Formula & Space group & Theory & Result \\
\hline
Li$_5$CuO$_4$ & P$\bar{1}$ & r2SCAN meta-GGA & mass per unit volume 3.11 g/cm^3; decomposition energy ΔE$_d$ (compound minus competing phases) 24 meV per atom; atomization energy per atom 4.02 eV/atom \\
PBr$_4$ & R$\bar{3}$m & r2SCAN+D4 & mass per unit volume 3.09 g/cm^3; decomposition energy ΔE$_d$ (compound minus competing phases) 79 meV per atom \\
CsNiF$_3$ & Pm$\bar{3}$m & r2SCAN+U & mass per unit volume 5.61 g/cm^3; decomposition energy ΔE$_d$ (compound minus competing phases) 55 meV per atom \\
TiCrFe$_4$Si$_2$ & I4$_1$/amd & DFT (PBE) & mass per unit volume 7.02 g/cm^3; decomposition energy ΔE$_d$ (compound minus competing phases) 27 meV per atom; atomization energy per atom 5.25 eV/atom \\
KPdS$_2$ & C2/m & r2SCAN+rVV10 & mass per unit volume 3.86 g/cm^3; decomposition energy ΔE$_d$ (compound minus competing phases) 28 meV per atom; atomization energy per atom 3.68 eV/atom \\
YNi2Al3 & P6/mmm & r2SCAN meta-GGA & mass per unit volume 5.07 g/cm^3; decomposition energy ΔE$_d$ (compound minus competing phases) -7 meV per atom; atomization energy per atom 4.72 eV/atom; total density of states (TDOS) at E$_F$ 0.36 per eV per atom \\
KBi & P2$_1$/c & r2SCAN meta-GGA & mass per unit volume 4.97 g/cm^3; decomposition energy ΔE$_d$ (compound minus competing phases) -28 meV per atom; atomization energy per atom 2.06 eV/atom \\
Na7NbSiSe8 & P21 & r2SCAN meta-GGA & mass per unit volume 3.41 g/cm^3; decomposition energy ΔE$_d$ (compound minus competing phases) 4 meV per atom; atomization energy per atom 3.43 eV/atom \\